- trigonal diniobium nitride (P-31m, trigonal), Mg diffusion via vacancies, substitutional on the Nb site, paired with V_Nb: RPBE on r²SCAN geometries (remark: the same calculation in r2SCAN missed its lab check) diffusion activation energy at constant vacancy concentration 3.04 eV
- PtAl2 (Fm-3m), Cu migration by the vacancy mechanism, on Al's site, paired with a vacancy of Al: DFT (r2SCAN) (remark: this method missed its lab check) diffusion activation energy at constant vacancy concentration 0.95 eV
- cubic trinickel silicide (Pm-3m, cubic), Sn diffusion via vacancies, Sn substituting for Ni together with an Ni vacancy as the initial state, whose lowest-energy solute-vacancy complex places Sn on an Si site: optB86b-vdW on r²SCAN geometries (remark: the same calculation in r2SCAN missed its lab check; an upper bound) diffusion activation energy at constant vacancy concentration 0.61 eV
- hexagonal Ti2AlC (P63/mmc, hexagonal), Pt diffusion via vacancies, substitutional on the Al site, paired with V_Al: PBEsol on r²SCAN geometries (remark: the same calculation in r2SCAN missed its lab check) diffusion activation energy at constant vacancy concentration 0.70 eV
- Mo3Al (Pm-3n), Be migration by the vacancy mechanism, starting from Be on Mo's site and a vacancy of Mo, whose lowest pair has Be moved to Al's site: DFT (r2SCAN) (remark: this method missed its lab check; an upper bound) diffusion activation energy at constant vacancy concentration 2.05 eV
- orthorhombic dimolybdenum carbide (Pbcn, orthorhombic), Bi diffusion via vacancies, substituting for Mo, with an Mo vacancy partner, cell setting a < c < b: DFT (r2SCAN) (remark: this method missed its lab check) diffusion activation energy at constant vacancy concentration 1.95 eV
- NbB2 (P6/mmm), Ni migration by the vacancy mechanism, on Nb's site, paired with a vacancy of Nb: DFT (r2SCAN) (remark: this method missed its lab check; the ideal crystal is unstable in this method) diffusion activation energy at constant vacancy concentration 4.75 eV
- orthorhombic dinickel silicide (Pnma, orthorhombic), Zn diffusion via vacancies, substitutional on the Ni site, paired with a Ni vacancy, b < a < c setting: PBEsol on r²SCAN geometries (remark: the same calculation in r2SCAN missed its lab check) diffusion activation energy at constant vacancy concentration 1.13 eV
- cubic scandium trialuminide (Pm-3m, cubic), Os diffusion via vacancies, substitutional on the Al site, paired with V_Al: optB86b-vdW on r²SCAN geometries (remark: the same calculation in r2SCAN missed its lab check) diffusion activation energy at constant vacancy concentration 2.20 eV
- cubic ScAl (Pm-3m, cubic), Sn diffusion via vacancies, Sn substituting for Sc together with an Sc vacancy as the initial state, whose lowest-energy solute-vacancy complex places Sn on an Al site: optB86b-vdW on r²SCAN geometries (remark: the same calculation in r2SCAN missed its lab check; the whole cell distorts, so it may depend on the cell's size; may not be converged with the cell's size; an upper bound) diffusion activation energy at constant vacancy concentration 0.91 eV
- cubic ruthenium monosilicide (Pm-3m, cubic), La diffusion via vacancies, substitutional on the Ru site, paired with V_Ru: RPBE on r²SCAN geometries (remark: the same calculation in r2SCAN missed its lab check; an upper bound) diffusion activation energy at constant vacancy concentration 2.03 eV
- orthorhombic titanium monosilicide (Pnma, orthorhombic), Pt diffusion via vacancies, on the Ti site, paired with a V_Ti, axes b < c < a: RPBE on r²SCAN geometries (remark: the same calculation in r2SCAN missed its lab check) diffusion activation energy at constant vacancy concentration 2.57 eV
- cubic niobium carbide (Fm-3m, cubic), Mn diffusion via vacancies, substitutional on the Nb site, paired with V_Nb: optB86b-vdW on r²SCAN geometries (remark: the same calculation in r2SCAN missed its lab check) diffusion activation energy at constant vacancy concentration 4.25 eV
- tetragonal tungsten disilicide (I4/mmm, tetragonal), vanadium diffusion via vacancies, substitutional on the W site, paired with V_W: RPBE on r²SCAN geometries (remark: the same calculation in r2SCAN missed its lab check; may not be converged with the cell's size; an upper bound) diffusion activation energy at constant vacancy concentration 6.46 eV
- orthorhombic rhodium silicide (Pnma, orthorhombic), Re diffusion via vacancies, substitutional on the Rh site, paired with a Rh vacancy, b < a < c setting: DFT (r2SCAN) (remark: this method missed its lab check) diffusion activation energy at constant vacancy concentration 2.80 eV
- hexagonal zirconium diboride (P6/mmm, hexagonal), Bi diffusion via vacancies, substitutional on the Zr site, paired with V_Zr: DFT (r2SCAN) (remark: this method missed its lab check; may not be converged with the cell's size; an upper bound) diffusion activation energy at constant vacancy concentration 4.75 eV
- tetragonal TiTaN2 (I41/amd, tetragonal), Ag diffusion via vacancies, ordered compound, not a random alloy, X_N–V_N pair (X = migrating atom): RPBE on r²SCAN geometries (remark: the same calculation in r2SCAN missed its lab check) diffusion activation energy at constant vacancy concentration 2.06 eV
- HfB2 (P6/mmm), Li migration by the vacancy mechanism, on Hf's site, paired with a vacancy of Hf: PBEsol on r²SCAN geometries (remark: the same calculation in r2SCAN missed its lab check; may not be converged with the cell's size) diffusion activation energy at constant vacancy concentration 5.59 eV
- ZrC (Fm-3m), Ge migration by the vacancy mechanism, on Zr's site, paired with a vacancy of Zr: optB86b-vdW on r²SCAN geometries (remark: the same calculation in r2SCAN missed its lab check; a lower path may be missing) diffusion activation energy at constant vacancy concentration 1.94 eV
- hexagonal tantalum nitride (P-62m, hexagonal), Ga diffusion via vacancies, substitutional on the Ta site, paired with V_Ta: optB86b-vdW on r²SCAN geometries (remark: the same calculation in r2SCAN missed its lab check; may not be converged with the cell's size) diffusion activation energy at constant vacancy concentration 4.54 eV
- trigonal tantalum hemicarbide (P-3m1, trigonal), Na diffusion via vacancies, substitutional on the Ta site, paired with V_Ta: PBEsol on r²SCAN geometries (remark: the same calculation in r2SCAN missed its lab check) diffusion activation energy at constant vacancy concentration 2.67 eV
- cubic tantalum carbide (Fm-3m, cubic), K diffusion via vacancies, substitutional on the Ta site, paired with V_Ta: DFT (r2SCAN) (remark: this method missed its lab check) diffusion activation energy at constant vacancy concentration 5.35 eV
- RuTi (Pm-3m), Cd migration by the vacancy mechanism, on Ti's site, paired with a vacancy of Ti: optB86b-vdW on r²SCAN geometries (remark: the same calculation in r2SCAN missed its lab check; may not be converged with the cell's size; an upper bound) diffusion activation energy at constant vacancy concentration 2.85 eV
- hexagonal Ti2AlN (P63/mmc, hexagonal), Cd diffusion via vacancies, substitutional on the Al site, paired with V_Al: PBEsol on r²SCAN geometries (remark: the same calculation in r2SCAN missed its lab check) diffusion activation energy at constant vacancy concentration 0.71 eV
- NbSi2 (P6222), Cu migration by the vacancy mechanism, on Nb's site, paired with a vacancy of Nb: DFT (r2SCAN) (remark: this method missed its lab check; an upper bound) diffusion activation energy at constant vacancy concentration 4.34 eV
- tetragonal copper dialuminide (I4/mcm, tetragonal), La diffusion via vacancies, substitutional on the Al site, paired with V_Al: optB86b-vdW on r²SCAN geometries (remark: the same calculation in r2SCAN missed its lab check; an upper bound) diffusion activation energy at constant vacancy concentration 0.45 eV
- orthorhombic nickel monosilicide (Pnma, orthorhombic), Os diffusion via vacancies, substitutional on the Ni site, paired with a Ni vacancy, b < a < c setting: DFT (r2SCAN) (remark: this method missed its lab check) diffusion activation energy at constant vacancy concentration 3.03 eV
- hexagonal vanadium nitride (P-6m2, hexagonal), Si diffusion via vacancies, on the V sublattice, in a pair with one V vacancy: DFT (r2SCAN) (remark: this method missed its lab check; a structure wasn't relaxed in its final electronic state) diffusion activation energy at constant vacancy concentration 1.84 eV
- HfC (Fm-3m), Pt migration by the vacancy mechanism, on C's site, paired with a vacancy of C: PBEsol on r²SCAN geometries (remark: the same calculation in r2SCAN missed its lab check) diffusion activation energy at constant vacancy concentration 3.64 eV
- MoN (Pnma), Sn migration by the vacancy mechanism, on Mo's site, paired with a vacancy of Mo, axes b < c < a: DFT (r2SCAN) (remark: this method missed its lab check; the perfect host can distort, which makes this less sure; a structure wasn't relaxed in its final electronic state) diffusion activation energy at constant vacancy concentration 1.85 eV
- TaSi2 (P6222), Sc migration by the vacancy mechanism, on Ta's site, paired with a vacancy of Ta: optB86b-vdW on r²SCAN geometries (remark: the same calculation in r2SCAN missed its lab check; an upper bound) diffusion activation energy at constant vacancy concentration 5.43 eV
- cubic trimolybdenum silicide (Pm-3n, cubic), Pt diffusion via vacancies, substitutional on the Mo site, paired with V_Mo: PBEsol on r²SCAN geometries (remark: the same calculation in r2SCAN missed its lab check; an upper bound) diffusion activation energy at constant vacancy concentration 1.78 eV